Computed values

r2SCAN ΔSCF gives a random atom in a-InGaZnO4 cooled at a rate of 3 × 10¹² K/s (pristine) (remark: not checked against measurements; a learned potential made the glass) a core-level O 1s binding-energy shift (relative to its element's mean in the defect-free film, mean over the 7 sites where it's bonded to 1 In and 2 Ga) of 0.18 eV, a core-level O 1s binding-energy shift (relative to its element's mean in the defect-free film, mean over the 8 sites where it's bonded to 1 In, 1 Ga and 1 Zn) of -0.15 eV, a core-level O 1s binding-energy shift (relative to its element's mean in the defect-free film, mean over the 3 sites where it's bonded to 1 In and 3 Zn) of -0.09 eV, a core-level Zn 2p binding-energy shift (relative to its element's mean in the defect-free film, mean over 16 sites) of 0.02 eV and a core-level Zn 2p binding-energy shift (relative to its element's mean in the defect-free film, lowest of 16 sites) of -0.59 eV. r2SCAN molecular dynamics gives one impact of a neutral 75 eV Ar atom on bare Mo(110) (incident along the normal, aimed at a point 0.1 Å from the middle of the widest gap between the top atoms, on a line that passes 1.56 Å from Mo at the top and 1.72 Å from Mo at the top, slab at 0 K, depths below the host's highest atom, negative above it) (remark: one trajectory, not a mean) a gain in potential energy (at 305.7 fs) of 32.98 eV, a gain in potential energy (at 349.4 fs) of 32.58 eV and a gain in potential energy (at 685 fs) of 21.56 eV. PBEsol ΔSCF on r2SCAN geometries predicts that an aluminum–lithium defect pair (AlGa–LiGa) in beta-gallia (charge -2, on the Ga site with 6 O at 1.94 to 2.07 Å, atom: Li with 6 O at 1.97 to 2.29 Å, part of the defect) (remark: such values missed their lab check, which had only other elements) has a core-level Li 1s binding-energy shift (relative to Li on Ga's site at charge -2) of 0.03 eV. optB86b-vdW on r2SCAN geometries predicts that vacancy-mediated tin diffusion in intermetallic Ru2Al3 (I4/mmm, tetragonal) (Al-substitutional, in a pair with V_Al, rich limits at Δμi = 0 or zero vacancy formation energy, whichever is reached first, without other compounds) (remark: the same calculation in r2SCAN missed its lab check; an upper bound; diffusion in real samples may be far faster) has an activation energy of diffusion with equilibrium vacancies (Ru-rich) of 2.93 eV and an activation energy of diffusion with equilibrium vacancies (Al-rich) of 4.05 eV. HSE06 on r2SCAN geometries predicts that an O atom (bonded to 1 In and 2 Zn; 3.83 Å from the defect) at an O vacancy (charge 0; the missing O was bonded to 1 In and 3 Zn; nearest metals In at 1.8 Å, Zn at 1.9 Å, Zn at 2.1 Å, Zn at 2.7 Å and Zn at 3.7 Å) in amorphous In-Ga-Zn oxide (In:Ga:Zn = 5:1:6) (remark: such values missed their lab check; a learned potential made the glass) has a quadrupole coupling C_Q of ¹⁷O of 4.22 MHz. r2SCAN+rVV10 gives the band of the torsion of OH bonded to Si (mixed with the bend of MoH bonded to two N and O; the 2nd highest in wavenumber of 3 such; one mode per cell) at the reacting site after the step O-Mo(NMe2)3* → O-MoH(NMe2)2* + MeN=CH2 (earlier: Mo(NMe2)4 binds at O-H and loses NMe2 as HNMe2) on α-cristobalite SiO2(101) surface with 4.9 single silanol groups per nm² (1.6 nm² surface cell) (remark: such values missed their lab check in r2SCAN+rVV10; the product may have lower forms) a harmonic wavenumber of 550 cm-1 and a harmonic wavenumber with D in place of H of 399 cm-1. HSE06 on r2SCAN geometries gives a Zn atom (bonded to 4 O; 2.99 Å from the defect) at interstitial H (charge -1; as a hydroxyl; nearest metals Zn at 2.6 Å, In at 2.8 Å, Ga at 2.8 Å, In at 2.8 Å and Zn at 2.9 Å) in amorphous oxide with a metal composition of In:Ga:Zn = 3:1:2 (remark: such values missed their lab check; a learned potential made the glass; it may ionize in a larger cell; metals trap two of the electrons, and in HSE06 such forms are almost never as stable as charge +1) a quadrupole coupling C_Q of ⁶⁷Zn of 34.5 MHz. HSE06 on r2SCAN geometries gives O_i at the mixed-type threading dislocation (b = a+c) in GaN (gallium(III) nitride) (P63mc, hexagonal) (slip vector 1/3⟨11-23⟩, slip plane (1-100), line sense [0001], minimum-energy core found, single defect in a cell 10.4 Å long along the line) (remark: the same calculation in r2SCAN missed its lab check in Si; the core shifts or is rebuilt, so it depends on the defects' spacing; may not be converged with the cell's size) a binding energy to the dislocation (positive if they attract, Fermi level at mid-gap, charge +1 at the core and 0 in the bulk) of 4.31 eV and a binding energy to the dislocation (positive if they attract, charge -2) of 5.01 eV. DD-RSH-CAM predicts that Bi on Al's site in GaAlSb2 (P-4m2) (an ordered alloy) has a zero phonon line (hole capture at charge 0) of 0.60 eV, a relaxation energy (hole capture at charge 0) of 0.08 eV, an emission peak if radiative (hole capture at charge 0) of 0.52 eV and an emission width at 300 K (hole capture at charge 0) of 0.15 eV. LAK on r2SCAN geometries predicts that an O atom (bonded to 3 Ga at 1.86 to 1.94 Å) in amorphous Ga-Zn oxide (Ga:Zn = 5:1) (defect-free, quenched sample 5) (remark: such values missed their lab check; a learned potential made the glass) has a quadrupole coupling C_Q of ¹⁷O of 4.92 MHz. DD-PBE0 on HSE06 geometries gives a carbon–magnesium defect pair (CAl–MgAl) in alpha-aluminium oxide (charge +3, spin 3/2, about C1 symmetry, nucleus: Mg with 6 O at 1.94 to 2.11 Å, part of the defect, 3.57 Å from the atom with the most spin) (remark: the ground state is unsure; the isotropic part lacks core polarization) an isotropic ²⁵Mg hyperfine coupling a of 0.02 MHz and an axial ²⁵Mg hyperfine coupling b (A∥ = a + 2b) of -0.05 MHz. rev-vdW-DF2 gives an ordered monolayer of the carboxylic acid C9H18O2 (R-COOH → RCOO* + H*, R = octyl, H* on a surface anion) on bare w-ZnO(10-10) (areal density 4.47 nm⁻², 3-molecule supercell) (remark: this kind of calculation missed its lab check) a monolayer thickness (from the uncoated surface's top atom to the molecules', not counting H) of 10.9 Å. binary-encounter-Bethe (BEB) theory on G0W0 levels//ωB97X-D3(BJ) gives gaseous NMe (name: methylnitrogen) (remark: not checked against measurements) a total electron-impact ionization cross section at 100 eV of 4.74 Å², a total electron-impact ionization cross section at 200 eV of 3.84 Å², a total electron-impact ionization cross section at 500 eV of 2.29 Å² and a total electron-impact ionization cross section at 1000 eV of 1.40 Å². rev-vdW-DF2 gives HBr adsorbed on Cu(100), with half a layer of Cl in fourfold hollows (c(2×2)) (coverage 0.99 per nm², intact) (remark: not checked against measurements) an adsorption energy (negative if bound) of -0.16 eV. r2SCAN predicts that a Zn atom (bonded to 4 O; 3.47 Å from the defect) at interstitial H (charge +1; as a hydroxyl; nearest metals In at 2.4 Å, In at 2.6 Å, Ga at 3.0 Å, In at 3.1 Å and In at 3.3 Å) in amorphous In-Ga-Zn oxide (In:Ga:Zn = 3:2:1) (remark: not checked against measurements; a learned potential made the glass; without the cell's charged background, about 0.2 eV higher per unit of positive charge; with the core hole its sign may differ) has an initial-state Zn 1s binding-energy shift (relative to its element's mean in the defect-free film) of 0.03 eV and an initial-state Zn 1s binding-energy shift (relative to the same atom without the defect) of 0.01 eV. LDA gives strontium and tantalum co-doped Hf0.5Zr0.5O2, monoclinic P21/c polymorph, 6.25% and 12.5% of cation sites respectively (no applied stress, one SQS realization with cell contents Hf13Zr13Ta4Sr2O64) a mean static permittivity (at fixed strain) of 19.5, a lowest principal static permittivity (at fixed strain) of 15.6, a middle principal static permittivity (at fixed strain) of 20.5 and a highest principal static permittivity (at fixed strain) of 22.3.